Ag2Au8In in C2/m, No. 12 | r2SCAN meta-GGA | elastic constant (C44): 21.5 GPa | elastic constant (C55): 25.5 GPa | elastic constant (C66): 16.1 GPa | elastic constant (C15): 11.9 GPa | elastic constant (C25): -8.9 GPa | elastic constant (C35): 7.3 GPa
dicalcium manganate in Cmce, No. 64 | r2SCAN meta-GGA | mean spins with what they induce (Mn): 2.94 μB
Y2Cu3AgGa4 in P-4m2 | r2SCAN meta-GGA | permittivity at 633 nm (ε1): -9.9 | permittivity at 633 nm (ε2): 11
Li2Bi(CO3)(PO4) in P21 | r2SCAN meta-GGA | field gradient Vzz (P): -0.55 ×10²¹ V/m² | field gradient's asymmetry (P): 0.38
RhPtAuIn in F-43m, No. 216 | r2SCAN meta-GGA | unscreened plasma energy of free electrons: 5.09 eV | plasmonic quality −ε1/ε2 at 633 nm: 0.15 | sunlight absorbed by an opaque piece: 41 % | daylight through a 10 nm film: 26 % | mean interband ε2 from 800 to 2500 nm: 30
La2IrPd in Amm2, No. 38 | r2SCAN meta-GGA | reflectance (450 nm): 53 % | reflectance (550 nm): 54 % | reflectance (633 nm): 55 % | reflectance (650 nm): 54 %
CoNi9Ga2 in P4/mmm, No. 123 | r2SCAN meta-GGA | site moments (Co): 2.11 μB
Nb6PdGa in Pm-3 | r2SCAN meta-GGA | nearest neighbours (Nb–Nb): 2.56 Å | nearest neighbours (Nb–Pd): 2.88 Å | nearest neighbours (Nb–Ga): 2.89 Å
InGa9Al2 in P4/mmm, No. 123 | r2SCAN meta-GGA | volume: 18.2 Å³ per atom
TlCu3S2 in C2/m, No. 12 | r2SCAN meta-GGA | bulk modulus: 50 GPa
YCoGe3 in Cmmm | r2SCAN meta-GGA | electrons per atom (filled shells, Ge 4p): 2.8 | band centre from the Fermi level (filled shells, Ge 4p): -3.48 eV
ZrW3Fe8 in P3m1, No. 156 | r2SCAN meta-GGA | log moment slope with log volume: 1.21 | hydrostatic bulk modulus: 189 GPa
SrCaMnTiO6 in P21 | r2SCAN+U | net moment: 0.00 μB per atom
LiScCoSb in F-43m | r2SCAN + spin-orbit coupling | valence spin splitting: 5 meV | conduction spin splitting: 0.00 meV
Li3Fe2(PO4)2F2 in P-1, No. 2 | r2SCAN+U | net moment: 0.00 μB per atom
TiIrPtZn in I-4m2, No. 119 | r2SCAN meta-GGA | permittivity at 633 nm (ε1): 17 | permittivity at 633 nm (ε2): 27
zinc orthovanadate in C2/c, No. 15 | r2SCAN meta-GGA | field gradient Vzz (V): -1.86 ×10²¹ V/m² | field gradient's asymmetry (V): 0.32 | quadrupole coupling size (V): 2.34 MHz | highest NQR line (V): 0.496 MHz
V6O11F in Pm, No. 6 | r2SCAN+U | mean Bader charge (V): 2.20 e | mean Bader charge (O): -1.13 e | mean Bader charge (F): -0.76 e
Y3GaS2 in Immm, No. 71 | r2SCAN meta-GGA | quadrupole coupling size (S): 0.340 MHz | highest NQR line (S): 0.173 MHz
La2YRu in Cmcm, No. 63 | r2SCAN meta-GGA | mean Bader charge (La): 0.74 e | mean Bader charge (Y): 0.89 e | mean Bader charge (Ru): -2.37 e
Co12P7 in P-6 | r2SCAN meta-GGA | states at the Fermi level: 0.41 per eV per atom
Sc8NSe3S3 in R-3m, No. 166 | r2SCAN meta-GGA | wavelength (dip in reflectance): 430 nm | reflectance (dip in reflectance): 24 %
RaThN2 in P63/mmc, No. 194 | r2SCAN meta-GGA | electron mass (in the ab plane): 0.49 m_e | electron mass (along c): 0.35 m_e
BaPd2Si2 in C2/c, No. 15 | r2SCAN meta-GGA | electrons per atom (filled shells, Ba 5p): 6.0 | band centre from the Fermi level (filled shells, Ba 5p): -13.66 eV | electrons per atom (filled shells, Pd 4d): 9.3 | band centre from the Fermi level (filled shells, Pd 4d): -3.96 eV | electrons per atom (filled shells, Si 3p): 3.1 | band centre from the Fermi level (filled shells, Si 3p): -3.21 eV
Sr2NiRhO5 in Cc | HSE06 hybrid DFT | computed band gap: 0.92 eV
NaAg5F8 in C2 | r2SCAN meta-GGA | net moment: 0.00 μB per atom
AuSb3Se3 in P21/m, No. 11 | r2SCAN+rVV10 | electrons per atom (filled shells, Au 5d): 9.6 | band centre from the Fermi level (filled shells, Au 5d): -5.19 eV | electrons per atom (filled shells, Sb 5s): 1.8 | band centre from the Fermi level (filled shells, Sb 5s): -9.01 eV | electrons per atom (filled shells, Sb 5p): 2.9 | band centre from the Fermi level (filled shells, Sb 5p): -3.92 eV
BaAu6Sb2 in P4/mmm, No. 123 | r2SCAN meta-GGA | width of hyperbolic range: 0.00 eV | mean interband ε2 from 800 to 2500 nm: 28
TiMo in Imma, No. 74 | r2SCAN meta-GGA | unscreened plasma energy of free electrons: 5.17 eV | least unscreened plasma energy over polarisations: 4.25 eV | lowest plasmon: 10.63 eV | sunlight absorbed by an opaque piece: 37 % | daylight through a 10 nm film: 16 % | width of hyperbolic range: 0.00 eV
Li6Po2Se in I4/mmm, No. 139 | r2SCAN meta-GGA | field gradient Vzz (Po): 10.3 ×10²¹ V/m² | field gradient's asymmetry (Po): 0.00 | field gradient Vzz (Se): -4.61 ×10²¹ V/m² | field gradient's asymmetry (Se): 0.00
SrIn4Ga in Cmcm, No. 63 | r2SCAN meta-GGA | electrons per atom (filled shells, Ga 4p): 2.2 | band centre from the Fermi level (filled shells, Ga 4p): -3.55 eV
Fr2NaPuAt6 in Fm-3m, No. 225 | r2SCAN+rVV10 | net moment: 0.50 μB per atom